{"formula": "t-HfO₂ (110) slab in vacuum (P42/nmc, 6 cation layers)", "case": "indexed on a 3.6 × 3.6 × 5.2 Å cell, with 1 H2O taken up on each face per 26 Å² cell", "xc": "LDA on r2SCAN+rVV10 geometries", "remark": "the same calculation in r2SCAN+rVV10 missed its lab check; it may have no barrier to the lower form; only metastable", "surface energy σ (mean of both faces, relative to the crystal and free H2O at 0 K) [J/m2]": 0.7}
{"formula": "the reaction C2H5* → C2H4* + H* on Si-terminated PtSi(011) (axes b < a < c)", "xc": "RPBE//rev-vdW-DF2", "activation energy from the adsorbed reactant [eV]": 1.55}
{"formula": "the aqueous cleavage of the Si-Si bond of SiF-Si under the dimer of a nine-atom cage cut from Si(100) and capped with H (a cluster model of silicon) by water", "case": "3 further explicit waters, in pure water, direct path with no adduct", "xc": "LC-ωPBE-D3(BJ)/SMD//B3LYP-D4", "remark": "this method missed its lab check; a structure keeps a stray imaginary mode; the vibrations don't confirm a saddle", "Gibbs energy of the first transition state relative to the separated reactants (Si-O forms, Si-Si breaks and 2 H transfers, 25 °C) [kJ/mol]": 111.3}
{"formula": "titanium trialuminide", "sg": "I4/mmm", "case": "titanium vacancy defect (VTi), D022 structure", "xc": "RPBE + dilute-defect thermodynamics", "remark": "the same calculation in r2SCAN missed its lab check on diffusion in compounds", "apparent defect formation energy at 300 °C, stoichiometric composition [eV]": 1.30, "apparent defect formation energy at 300 °C, 0.2 at.% excess Al [eV]": 0.39, "apparent defect formation energy at 300 °C, 0.2 at.% excess Ti [eV]": 2.23}
{"formula": "butanal adsorbed on β-Si3N4(0001) with 6.0 NH2 and 6.0 NH per nm²", "case": "coverage 0.67 per nm², intact", "xc": "RPBE-D3//r2SCAN+rVV10", "remark": "not checked against measurements; at best metastable, as a reacted form is lower in r2SCAN+rVV10", "adsorption energy, negative when adsorption is favourable [eV]": -0.52}
{"formula": "bare C54-TiSi₂(001) vs. a-HfO₂ (6.7 OH/nm²)", "case": "initial uptake of tetrakis(dimethylamido)hafnium after the inhibitor pyridine (100 Pa; a layer with a one-molecule gap in each cell wherever it stays), precursor at 10 Pa", "xc": "transition-state theory on rev-vdW-DF2//r2SCAN+rVV10 (no better than guessing on published processes)", "remark": "this method missed its lab check on sticking probabilities; first steps on ideal surfaces, not a film's selectivity; one patch of a glass that a learned potential made; the slab has a lower form; this approach missed its lab check on selectivity; uptake on TiSi2(001) is rough", "lg of the uptake rate on TiSi₂(001) relative to that on HfO₂, at 150 °C": -23.6, "lg of the uptake rate on TiSi₂(001) relative to that on HfO₂, at 250 °C": -21.2, "lg of the uptake rate on TiSi₂(001) relative to that on HfO₂, at 350 °C": -19.4}
{"formula": "reaction Si(CF₃)Cl₂(g) → Si(CF₃)Cl(g) + Cl(g)", "xc": "PBE0-D3(BJ)//ωB97X-D3(BJ)", "remark": "not checked against measurements", "ΔE_diss(0 K) [eV]": 3.41}
{"formula": "borophosphosilicate glass (Si₂₈B₆P₄O₇₅, B:P:Si = 3:2:14)", "case": "one Kr atom, at one cell's lowest site, centred 3.06 Å from the nearest atom of the undisturbed glass, closest contact Kr to O 3.18 Å, at rest", "xc": "r2SCAN+rVV10", "remark": "the glass is a bond-switching model", "harmonic wavenumber ν̃ of the highest-frequency guest mode in a rigid glass matrix [cm^-1]": 80, "harmonic wavenumber ν̃ of the 2nd highest guest mode in a rigid glass matrix [cm^-1]": 30, "harmonic vibrational frequency of the guest's 3rd highest mode with the glass atoms frozen [cm^-1]": 20}
{"formula": "the gas-phase dissociative electron attachment e⁻ + AlH(NH2)2 → Al(NH2)2⁻ + H", "xc": "CCSD(T)//ωB97X-D3(BJ)", "remark": "not checked against measurements", "Eth (thermochemical, 0 K) [eV]": 2.64}
{"formula": "non-crystalline In-Zn oxide of metal composition In:Zn = 1:3", "case": "In atom (neighbours O at 2.10, 2.11, 2.16, 2.19 and 2.20 Å; nearest metal Zn at 2.95 Å), defect-free, quenched sample 1", "xc": "HSE06 ΔSCF on r2SCAN geometries", "remark": "not checked against measurements; a learned potential made the glass", "ΔEB(In 3d) with respect to the pristine-film In average [eV]": 0.14}
{"formula": "the reaction AlHCl* → AlH* + Cl* on Al-terminated Al3Ta(110)", "xc": "optB88-vdW//rev-vdW-DF2", "remark": "the same calculation in rev-vdW-DF2 missed its lab check; no saddle was found on the path; the top lies below the separated reactants or products", "ΔE_max of the proposed path vs. adsorbed reactant [eV]": 0.42}
{"formula": "FeI → Fe + I (gas phase)", "xc": "r2SCAN-D4//ωB97X-D3(BJ)", "remark": "not checked against measurements; includes a large, rough spin-orbit shift; a ground state's spin is unsure", "ΔE_diss(0 K) [eV]": 2.59}
{"formula": "amorphous indium gallium zinc oxide with an atomic ratio of In:Ga:Zn = 1:2:1", "case": "In atom (neighbours O at 2.09, 2.11, 2.18, 2.21 and 2.23 Å; nearest metal Ga at 2.88 Å; 2.44 Å from the defect) at an O vacancy (charge +1; the missing O was bonded to 3 In and 1 Ga; nearest metals In at 2.4 Å, In at 2.4 Å, In at 2.6 Å, Ga at 2.9 Å and Zn at 3.1 Å)", "xc": "LAK on r2SCAN geometries", "remark": "not checked against measurements; a learned potential made the glass; it may ionize in a larger cell; the isotropic part lacks core polarization; this form is never the stable one in HSE06", "Fermi contact term for ¹¹⁵In [MHz]": 508, "A_min(¹¹⁵In) (hyperfine principal value of smallest magnitude) [MHz]": 499, "¹¹⁵In A-tensor principal value (middle by absolute value) [MHz]": 500, "A_max(¹¹⁵In) (hyperfine principal value of largest magnitude) [MHz]": 524}
{"formula": "oxygen-deficient Al-doped rutile TiO₂ (2 Ti-site Al and 1 O vacancy in 12 f.u.)", "case": "one quasi-random cell, stress-free, space group P1", "xc": "r2SCAN+rVV10", "remark": "not checked against measurements", "mean Ti–X distance (X = bonded atom) [Å]": 1.943, "smallest nearest-neighbor distance around Ti [Å]": 1.759, "effective CN of Ti atoms": 5.7, "max. Ti displacement from ideal site [Å]": 0.31, "mean Al–X distance (X = bonded atom) [Å]": 1.851, "smallest nearest-neighbor distance around Al [Å]": 1.795}
{"formula": "amorphous Al₂O₃ layer between (001)-oriented TaN electrodes with an additional 4.8 oxygen atoms per square nanometre", "case": "O vacancy (2.0 Å into the amorphous Al2O3 from the electrode's outer plane; nearest its centre are Al at 1.6 Å, Ta at 2.0 Å and O at 2.6 Å) in a stack", "xc": "PBEsol on r2SCAN geometries", "remark": "atoms' shifts narrowly missed their lab check; one small model of the interface; the stack has a lower, rebuilt form; a lower structure may be missing", "defect-induced initial-state ΔEB(Ta 4f) for one atom at a distance of 3.5 Å from the defect center [eV]": -0.10, "defect-induced initial-state ΔEB(O 1s) for one atom at a distance of 3.6 Å from the defect center [eV]": -0.13, "defect-induced Ta 4f core-level binding energy shift (initial-state approximation, single atom at 3.6 Å from the defect centre, lower-valued of 2 groups there) [eV]": -0.02, "initial-state Ta 4f core-level shift (CLS) in binding energy due to the defect for a single atom at 3.6 Å from its centre (higher in value of 2 inequivalent sites there) [eV]": 0.30, "defect-induced initial-state ΔEB(O 1s) for one atom at a distance of 3.7 Å from the defect center [eV]": 0.00}
{"formula": "diamond-cubic germanium", "case": "fluorine interstitial next to substitutional carbon (Fᵢ–C(Ge)), at the measured lattice, charge +1, atom: C with 4 Ge at 2.03 to 2.11 Å, part of the defect", "xc": "r2SCAN meta-GGA", "ground-state partial charge on carbon from Bader analysis [e]": -1.18}
{"formula": "free-standing (101) slab of polar orthorhombic (Pca21) ZrO₂ with 8 cation layers", "case": "polar axis c, bare", "xc": "HSE06 on r2SCAN+rVV10 geometries", "remark": "not checked against measurements; it may have no barrier to the lower form; only metastable", "E_vac(P+ face) − E_vac(P− face) [eV]": -1.83}
{"formula": "low-density amorphous InGaZnO₄ (5.53 g/cm³)", "case": "9 non-hydroxyl O atoms (those within 4 Å of the defect) at interstitial H (charge +1; as a hydroxyl; nearest metals Ga at 2.3 Å, Zn at 2.6 Å, Zn at 2.9 Å, Zn at 3.6 Å and Zn at 3.6 Å)", "xc": "r2SCAN meta-GGA", "remark": "not checked against measurements; a learned potential made the glass; includes a lasting rearrangement of the glass; without the cell's charged background, about 0.2 eV higher per unit of positive charge", "average initial-state O 1s core-level binding energy shift relative to the same atoms in the defect-free structure [eV]": 0.10}
{"formula": "splitting of the silicon model compound Si(SiH₃)₂(OH)-SiH₃ at the Si-Si bond by HF in water", "case": "1 further explicit water, etchant at 1 mol/L, associative path", "xc": "ωB97M-V/SMD//B3LYP-D4", "remark": "this method missed its lab check; a lower path may exist", "Gibbs energy of activation at 25 °C taken as the largest increase from the reactants or any preceding minimum [kJ/mol]": 137.1, "log10(k_Eyring/s⁻¹) per bond at 25 °C with 1 mol/L etchant": -11.2, "log10 k_Eyring (second order, per bond, k in L mol⁻¹ s⁻¹, dilute limit, 25 °C)": -11.2}
{"formula": "the aqueous cleavage of the Si-N bond of Si(NHSiH3)(OH)2-NHSiH3 (a cluster model of silicon nitride) by water", "case": "3 further explicit waters, in pure water, associative path", "xc": "PBE0-D3(BJ)/SMD//B3LYP-D4", "remark": "this method missed its lab check; in ωB97M-V/SMD it lies below a neighboring minimum, so is no barrier from that side", "G(TS3, Si-N breaking) − ΣG(isolated reactants) at 25 °C [kJ/mol]": 28.7}
{"formula": "pristine Ru(0001) compared to a-Al₂O₃ with a surface OH density of 7.2 per nm²", "case": "initial uptake of isopropoxodimethylaluminium with no inhibitor, precursor at 10 Pa", "xc": "transition-state theory on r2SCAN+rVV10 (no better than guessing on published processes)", "remark": "this method missed its lab check on sticking probabilities; first steps on ideal surfaces, not a film's selectivity; one patch of a glass that a learned potential made; the slab has a lower form; this approach missed its lab check on selectivity; uptake on Al2O3 may be too high; uptake on Ru(0001) may be too high", "lg of the substrate-to-substrate uptake rate ratio, Ru(0001) divided by Al₂O₃, T = 150 °C": 0.0, "lg of the substrate-to-substrate uptake rate ratio, Ru(0001) divided by Al₂O₃, T = 250 °C": 0.0, "lg of the substrate-to-substrate uptake rate ratio, Ru(0001) divided by Al₂O₃, T = 350 °C": 0.0}
{"formula": "peroxy linkage formed by self-trapped holes (charge state +2) in an amorphous oxide of Ga and Zn in the atomic ratio 1:5", "case": "on atoms within a few Å of an O site at the top of the valence band, originally bonded to Zn at 1.89 Å, Zn at 1.90 Å, Zn at 1.92 Å", "xc": "r2SCAN meta-GGA", "remark": "a learned potential made the glass; not checked against measurements, and a related check on crystals missed; a single hole may be bound too weakly; one site in one model; the holes would rather be in the valence band", "correlation energy U [eV]": 0.41}
{"formula": "amorphous indium gallium oxide (2:1 In:Ga) with one O replaced by N", "case": "at an O site originally bonded to Ga at 1.83 Å, In at 2.03 Å, In at 2.11 Å", "xc": "DD-PBE0", "remark": "a learned potential made the glass; not checked against measurements, and a related check on crystals missed; one site in one model", "(+/-) level's depth below the conduction band minimum [eV]": 0.80, "(+/-) level relative to the valence band maximum [eV]": 2.51}
{"formula": "bare Mo(110)", "case": "bis(ethylbenzene)molybdenum adsorbed on a full inhibitor layer of (dimethylamino)trimethylsilane (bound by SiMe3(NMe2) → SiC5H14N* + ½ H2; 2.0 per nm²), 1.54 nm² cell", "xc": "transition-state theory on r2SCAN+rVV10", "remark": "not checked against measurements; a structure isn't fully relaxed; with estimated vibrations", "activation energy for molecular desorption from the Arrhenius equation at 250 °C [eV]": 0.64, "log10 of the frequency factor for molecular desorption in s⁻¹ at 250 °C": 18.4, "log10 of the first-order rate constant for molecular desorption in s⁻¹ at 150 °C": 10.8, "log10 of the first-order rate constant for molecular desorption in s⁻¹ at 250 °C": 12.3}
{"formula": "reaction ZrOI₂(g) + e⁻ → ZrOI⁺(g) + I⁻(g) + e⁻", "xc": "ωB97M-V//ωB97X-D3(BJ)", "remark": "not checked against measurements", "Eth (thermochemical, 0 K) [eV]": 7.72}
{"formula": "Cl-capped silicon (100)-(2×1) surface, one Cl on each atom of the dimers", "case": "reaction Cl* + aniline → NHPh* + HCl, 1.18 nm² cell", "xc": "HSE06-D3(BJ)//r2SCAN+rVV10", "remark": "not checked against measurements", "reaction energy to the adsorbed products, relative to the separated reactants [eV]": 0.08, "energy of the separated products relative to the separated reactants [eV]": 0.32, "gaseous product desorption energy [eV]": 0.24}
{"formula": "gas-phase protolysis Cu(acac)2 + HI → Cu(acac)I + Hacac", "case": "Hacac: acetylacetone (enol), acac: acetylacetonate", "xc": "ωB97M-V//ωB97X-D3(BJ)", "remark": "this method missed its lab check on activation energies", "ΔH‡ (298 K, doublet path, vs. separated reactants) [kJ/mol]": -4.5}
{"formula": "free-standing (111) slab of polar orthorhombic (Pca21) Hf₀.₅Zr₀.₅O₂ with 5 cation layers", "case": "polar axis c, Hf and Zr in alternate planes, with 2 × (F⁻ added on the positive face and O replaced by F on the negative face) per 45 Å² cell", "xc": "r2SCAN+rVV10", "remark": "not checked against measurements; includes the effect of the field from its faces' net charge; it may have no barrier to the lower form; only metastable", "surface excess energy per unit area, averaged over the top and bottom surfaces and referenced to the crystal and free HF and H₂O at 0 K [J/m2]": 0.666, "formation energy relative to bulk monoclinic P21/c and gas-phase HF and H₂O at 0 K [meV per cation]": 227.5, "ΔE_rxn per surface charge pair for bare slab + HF → modified slab + H₂O [eV]": -2.822, "ΔE above the lowest-energy configuration found for the same film [meV per cation]": 26}
{"formula": "MoH2Cp2 adsorbed on Si-terminated Mo5Si3(110)", "xc": "optB88-vdW//rev-vdW-DF2", "remark": "the same calculation in rev-vdW-DF2 missed its lab check", "surface binding energy of the adsorbate, Eb (negative if bound) [eV]": -1.64, "formation energy relative to Mo(s), CH₄(g) and H₂(g) [eV]": 10.14}
{"formula": "electron-induced dipolar dissociation of gaseous Nb(OH)₄ into Nb(OH)₃⁺ and OH⁻", "xc": "PBE0-D3(BJ)//ωB97X-D3(BJ)", "remark": "not checked against measurements", "Eth (thermochemical, 0 K) [eV]": 9.12}
{"formula": "the gas-phase dissociation HfOI2 → HfOI + I", "xc": "PBE0-D3(BJ)//ωB97X-D3(BJ)", "remark": "not checked against measurements", "ΔE_diss(0 K) [eV]": 3.56}
{"formula": "an As dangling bond (backed by one Al, one Ga and one In) with added F near the interface of Al2O3 on As-terminated In0.5Ga0.5As(001)", "case": "1.1 Å into the In0.5Ga0.5As from interface 1, the upper As-terminated (001) face of In0.5Ga0.5As against Al2O3", "xc": "HISS", "remark": "one site in one model; the site was built around H, so may be tight; a lower structure may be missing; the passivant doesn't stay bonded at the defect; the defect moves or rebonds away from this site; not checked against measurements", "binding energy with respect to atomic F (positive = exothermic binding), q = 0 → 0 [eV]": 5.49, "binding energy with respect to atomic F (positive = exothermic binding), q = -1 → -1 [eV]": 5.35, "binding energy of F in the p-type limit (EF at the In₀.₅Ga₀.₅As VBM, free-atom reference, positive if bound) [eV]": 4.81, "F binding energy Eb (free-atom reference, positive if bound, EF at In₀.₅Ga₀.₅As midgap) [eV]": 5.23, "Eb vs. free F atom (EF = Ec of In₀.₅Ga₀.₅As, > 0 if bound) [eV]": 5.42}